Computed values

We ran DFT (PBE) on a (1 0 1)-oriented tetragonal Fe2KAs2 surface (I4/mmm) (3.6 Å thick) and found that its vacuum work function is 4.32 eV.
When a (1 1 0)-oriented tetragonal NiCoFe2 surface (P4/mmm) (3.4 Å thick) is calculated with DFT (LDA), the vacuum work function is 5.12 eV.
We ran DFT (PBE) on a (0 0 1)-oriented orthorhombic Sc2YN3 surface (Immm) (4.9 Å thick) and found that its vacuum work function is 3.48 eV.
When a (0001)-oriented hexagonal Zn3Li surface (P63/mmc) (8.7 Å thick) is calculated with DFT (LDA), the vacuum work function is 4.23 eV.
When a (0001)-oriented dhcp copper surface (10.3 Å thick) is calculated with PW91, the vacuum work function is 4.84 eV. As measured, Cu (fcc, Fm-3m) has a work function of 4.65 eV (polycrystal, photoelectric).
When the (0 1 0) face of orthorhombic titanium digermanide (TiGe2) (Immm) (5.3 Å thick) is calculated with optB86b-vdW, the vacuum work function is 4.43 eV.
When the (100) surface of CoNiSi (Pnma) (9.8 Å film) is calculated with DFT (PBEsol), the vacuum work function is 4.45 eV.
When a (1 0 0)-oriented monoclinic Co2GeSi surface (P21) (13.4 Å thick) is calculated with DFT (PBE), the vacuum work function is 4.50 eV.
We ran RPBE on a (0 1 0)-oriented monoclinic TaTiSi4 surface (P21/m) (3.6 Å thick) and found that its vacuum work function is 4.09 eV.
When a (0 0 1)-oriented orthorhombic MoW2Si6 surface (C222) (19.8 Å thick) is calculated with revPBE, the vacuum work function is 4.31 eV.
We ran DFT (PBE) on a (0 1 0)-oriented orthorhombic SnPd surface (Pnma) (7.8 Å thick) and found that its vacuum work function is 4.17 eV.
We ran PW91 on a (11-20) film of Ge3C (about 7 Å thick, with Sn for the outermost Ge) and found that its vacuum work function is 3.99 eV.
When a (1 0 0)-oriented orthorhombic NiCo2Si6 surface (Immm) (7.5 Å thick) is calculated with DFT (PBE), the vacuum work function is 5.03 eV.
When a (10-10)-oriented rhombohedral NiRu surface (R-3m) (6.0 Å thick) is calculated with DFT (PBE), the vacuum work function is 4.77 eV.
When a (10-10)-oriented trigonal Al3Cu2 surface (P-3m1) (10.8 Å thick) is calculated with DFT (PBEsol), the vacuum work function is 4.52 eV.
We ran DFT (PBEsol) on a (1 0 0)-oriented orthorhombic WNb surface (Cmmm) (6.4 Å thick) and found that its vacuum work function is 3.95 eV.
We ran TPSS on a sheet of carbon (C) and found that its vacuum work function is 4.14 eV.
When a (1 1 1)-oriented cubic Al3Co surface (Pm-3m) (10.9 Å thick) is calculated with DFT (PBEsol), the vacuum work function is 4.34 eV.
When a (0001) film of Ti3Hf (with a thickness of about 9 Å) is calculated with DFT (r2SCAN), the vacuum work function is 4.54 eV.
We ran DFT (PBE) on a (0 0 1)-oriented K2NiF4-type RuBa2O4 surface (20.0 Å thick) and found that its vacuum work function is 1.86 eV.
We ran DFT (PBEsol) on the (001) surface of TiWAl (Fmm2) (14.0 Å film) and found that its vacuum work function is 4.53 eV.
When the (100) surface of W2CoB2 (Immm) (7.9 Å film) is calculated with RPBE, the vacuum work function is 4.32 eV.
When Bi substituting for Pt (BiPt) in a sheet of platinum diselenide (PtSe2) (Bi doping level: 25%) is calculated with DFT (LDA), the vacuum work function is 5.20 eV.
When a (1 0 0)-oriented tetragonal Al4CuRu surface (I422) (5.9 Å thick) is calculated with DFT (r2SCAN), the vacuum work function is 4.12 eV.
We ran PBEsol+D3(BJ) on a (0 1 0)-oriented monoclinic Al5Cu4Ag surface (Cm) (6.1 Å thick) and found that its vacuum work function is 4.66 eV.
When a sheet of monoclinic Ta2PdS4Se2 (C2/m) (1 layer thick) is calculated with DFT (LDA), the vacuum work function is 5.75 eV.
We ran DFT (PBEsol) on a (001) film of tantalum (Ta) (ca. 13 Å thick, outermost tantalum exchanged for iron) and found that its vacuum work function is 4.32 eV.
We ran DFT (PBEsol) on the (1 1 1) face of molybdenum (Mo) (4.5 Å thick) (remark: doubtful) and found that its vacuum work function is 3.97 eV. As measured, the (111) surface of Mo (Im-3m) has a work function of 4.3 eV (single crystal, (111) face, thermionic emission).
We ran DFT (PBEsol) on the (100) surface of HfCoNiSi2 (I-4m2) (7.5 Å film) and found that its vacuum work function is 4.58 eV.
We ran DFT (PBE) on the (110) surface of Nb2Cr2CN (P4mm) (8.6 Å film) (remark: doubtful) and found that its vacuum work function is 4.00 eV.
We ran DFT (PBE) on a (0 1 0)-oriented monoclinic InScN2 surface (C2/m) (4.9 Å thick) and found that its vacuum work function is 4.09 eV.
We ran revPBE+D3 on a sheet of SnGeS2TeSe (remark: doubtful) and found that its vacuum work function is 5.23 eV.